Calculated properties

Ti4InN (Cmcm) by r2SCAN -> (ρλ)_max (worst transport axis) 38.8 ×10⁻¹⁶ Ω m², transport spin polarization -9 %